compound & symmetry & theory & mean atomic volume at room temperature from the PBEsol functional with lattice vibrations [Å³ per atom] \\
\hline
ZnGaAl2Sb4 & I-42m & PBEsol, at 300 K with vibrations & 28.66 \\
LaBC5 & Amm2 & PBEsol, at 300 K with vibrations & 10.89 \\
K2LaClF4 & P4/mmm & PBEsol, at 300 K with vibrations & 20.07 \\
ScZr2Sn & Cmcm & PBEsol, at 300 K with vibrations & 21.75 \\
La3AlO & Pm-3m & PBEsol, at 300 K with vibrations & 24.78 \\
Mg2Zn2Mo5N9 & R3m & PBEsol, at 300 K with vibrations & 10.06 \\
BaC6 & R-3m & PBEsol, at 300 K with vibrations & 12.16 \\
LaYB4C4 & P4/m & PBEsol, at 300 K with vibrations & 10.80 \\
Tm2AgIn & P4/mmm & PBEsol, at 300 K with vibrations & 23.50 \\
BaTaNbO6 & P-3 & PBEsol, at 300 K with vibrations & 15.50 \\
NaAgBi2S4 & C2/m & PBEsol, at 300 K with vibrations & 22.78 \\
CaLaRu4Si4 & P4/mmm & PBEsol, at 300 K with vibrations & 17.14 \\